Calculated properties

* N₂H₈K₃Al₄TaF₂₂ [P1]: hybrid DFT (HSE06) magnetic moment per atom 0.00 μB per atom
* HoCCl₆ [P1̄]: r2SCAN+rVV10 (remark: 4f levels left out) calculated energy band gap 4.09 eV
* CaLaCuMnO6 [Pc]: hybrid DFT (HSE06) calculated energy band gap 1.86 eV
* Ga₂FeS₅ [Pnma]: r2SCAN+rVV10 calculated minimum direct energy gap 0.82 eV